Q: What does DFT (r2SCAN) give for La₉Mg₃Co₂ [P-3m1]?
A: The average Bader volume of La is 32.6 Å³, the average Bader volume of Mg is 39.8 Å³ and the average Bader volume of Co is 22.2 Å³.

Q: What does DFT (r2SCAN) give for SrLa₃Al₈ [R3m]?
A: The average Bader volume of Sr is 18.7 Å³, the average Bader volume of La is 24.0 Å³ and the average Bader volume of Al is 22.5 Å³.

Task: estimate the r2SCAN+rVV10 result for Cs2RbInBi2 [Ibam].
Answer: average Bader volume of Cs 45.9 Å³, average Bader volume of Rb 30.8 Å³, average Bader volume of In 27.9 Å³ and average Bader volume of Bi 60.4 Å³

Q: What does r2SCAN+rVV10 give for K2HfI2Br4 [I4/mmm]?
A: The average Bader volume of K is 24.5 Å³, the average Bader volume of Hf is 12.8 Å³, the average Bader volume of I is 48.6 Å³ and the average Bader volume of Br is 39.2 Å³.

Q: What does DFT (r2SCAN) give for SrCuSi₃ [I4mm]?
A: The average Bader volume of Sr is 17.2 Å³, the average Bader volume of Cu is 15.9 Å³ and the average Bader volume of Si is 18.8 Å³.

Q: What does r2SCAN+rVV10 give for BaCaGeSe4 [P21/m]?
A: The average Bader volume of Ba is 27.6 Å³, the average Bader volume of Ca is 14.6 Å³, the average Bader volume of Ge is 14.4 Å³ and the average Bader volume of Se is 35.5 Å³.

Task: estimate the DFT (r2SCAN) result for HfGa2Al [I-4m2].
Answer: average Bader volume of Hf 15.3 Å³, average Bader volume of Ga 19.1 Å³ and average Bader volume of Al 13.8 Å³

Task: estimate the r2SCAN+rVV10 result for K₂TiSe₃ [C2/c].
Answer: average Bader volume of K 22.4 Å³, average Bader volume of Ti 10.5 Å³ and average Bader volume of Se 40.1 Å³

Q: What does r2SCAN+rVV10 give for Ba₂AuSb₂ [C2/m]?
A: The average Bader volume of Ba is 29.2 Å³, the average Bader volume of Au is 30.8 Å³ and the average Bader volume of Sb is 40.9 Å³.

Q: What does DFT (r2SCAN) give for TlSr₂TaO₆ [P2₁/c]?
A: The average Bader volume of Tl is 15.0 Å³, the average Bader volume of Sr is 16.3 Å³, the average Bader volume of Ta is 8.9 Å³ and the average Bader volume of O is 13.9 Å³.

Task: estimate the r2SCAN+rVV10 result for C₁₈H₁₄N₂O [C2/c].
Answer: average Bader volume of C 10.6 Å³, average Bader volume of H 6.3 Å³, average Bader volume of O 14.6 Å³ and average Bader volume of N 16.1 Å³

Task: estimate the DFT (r2SCAN) result for CaIr₂Zn₅ [Immm].
Answer: average Bader volume of Ca 14.6 Å³, average Bader volume of Ir 25.3 Å³ and average Bader volume of Zn 15.7 Å³

Task: estimate the DFT (r2SCAN) result for ScRu₂Si [Fm-3m].
Answer: average Bader volume of Sc 8.8 Å³, average Bader volume of Ru 17.2 Å³ and average Bader volume of Si 12.9 Å³

Q: What does DFT (r2SCAN) give for TiTaZn [Cmme]?
A: The average Bader volume of Ti is 12.6 Å³, the average Bader volume of Ta is 20.2 Å³ and the average Bader volume of Zn is 16.7 Å³.

Q: What does DFT (r2SCAN) give for Al [P4132]?
A: The average Bader volume of Al is 16.4 Å³.

Task: estimate the r2SCAN+rVV10 result for Ba₄AlSb₄ [P4₂/nmc].
Answer: average Bader volume of Ba 31.1 Å³, average Bader volume of Al 10.5 Å³ and average Bader volume of Sb 55.4 Å³

Q: What does r2SCAN+rVV10 give for CsTlHfCl₆ [P-31c]?
A: The average Bader volume of Cs is 38.6 Å³, the average Bader volume of Tl is 33.9 Å³, the average Bader volume of Hf is 11.5 Å³ and the average Bader volume of Cl is 34.4 Å³.

Q: What does r2SCAN+rVV10 give for In₂SnSbTe₄ [P2/m]?
A: The average Bader volume of In is 24.3 Å³, the average Bader volume of Sn is 25.3 Å³, the average Bader volume of Sb is 27.0 Å³ and the average Bader volume of Te is 36.4 Å³.

Task: estimate the DFT (r2SCAN) result for LaPtZn₂Si [Imm2].
Answer: average Bader volume of La 21.4 Å³, average Bader volume of Pt 24.3 Å³, average Bader volume of Zn 15.4 Å³ and average Bader volume of Si 17.2 Å³

Task: estimate the DFT (r2SCAN) result for Li₃MnCr₂Se₆ [C2/m].
Answer: average Bader volume of Li 3.8 Å³, average Bader volume of Mn 11.2 Å³, average Bader volume of Cr 10.7 Å³ and average Bader volume of Se 30.1 Å³

Task: estimate the r2SCAN+rVV10 result for Ag₃RuBr₆Cl₂ [C2/m].
Answer: average Bader volume of Ag 18.9 Å³, average Bader volume of Ru 14.0 Å³, average Bader volume of Br 30.6 Å³ and average Bader volume of Cl 27.4 Å³

Q: What does r2SCAN+rVV10 give for BaNb₃Te₃ [P2₁/m]?
A: The average Bader volume of Ba is 27.7 Å³, the average Bader volume of Nb is 16.8 Å³ and the average Bader volume of Te is 38.3 Å³.

Task: estimate the DFT (r2SCAN) result for LaCuGa₁₁ [C2/m].
Answer: average Bader volume of La 23.6 Å³, average Bader volume of Cu 14.0 Å³ and average Bader volume of Ga 18.1 Å³

Task: estimate the DFT (r2SCAN) result for Sr₃Pt₃Zn [Cmcm].
Answer: average Bader volume of Sr 19.8 Å³, average Bader volume of Pt 31.0 Å³ and average Bader volume of Zn 19.3 Å³

Q: What does DFT (r2SCAN) give for Ti₁₀Ge₇ [P-31m]?
A: The average Bader volume of Ti is 11.4 Å³ and the average Bader volume of Ge is 22.5 Å³.

Q: What does r2SCAN+rVV10 give for C₃₂H₃₂N₂O₃ [C2]?
A: The average Bader volume of C is 10.3 Å³, the average Bader volume of H is 5.9 Å³, the average Bader volume of O is 16.8 Å³ and the average Bader volume of N is 13.2 Å³.

Task: estimate the DFT (r2SCAN) result for BaAu3Al2 [Cmcm].
Answer: average Bader volume of Ba 26.8 Å³, average Bader volume of Au 29.4 Å³ and average Bader volume of Al 7.7 Å³

Task: estimate the r2SCAN+rVV10 result for KCd₃Cl₇·4H₂O [P2₁/m].
Answer: average Bader volume of K 20.3 Å³, average Bader volume of Cd 15.6 Å³, average Bader volume of O 18.3 Å³, average Bader volume of H 2.1 Å³ and average Bader volume of Cl 29.6 Å³

Q: What does DFT (r2SCAN) give for Rh₄AgIn₅ [P4/mmm]?
A: The average Bader volume of Rh is 18.1 Å³, the average Bader volume of Ag is 19.8 Å³ and the average Bader volume of In is 15.8 Å³.

Task: estimate the r2SCAN+rVV10 result for cesium tribromide [Pnma].
Answer: average Bader volume of Cs 37.6 Å³ and average Bader volume of Br 37.3 Å³

Task: estimate the DFT (r2SCAN) result for CoPt₃ [Imm2].
Answer: average Bader volume of Co 10.2 Å³ and average Bader volume of Pt 16.0 Å³

Q: What does r2SCAN+rVV10 give for ReO₂Cl₃ [Pnnm]?
A: The average Bader volume of Re is 10.8 Å³, the average Bader volume of O is 15.0 Å³ and the average Bader volume of Cl is 27.4 Å³.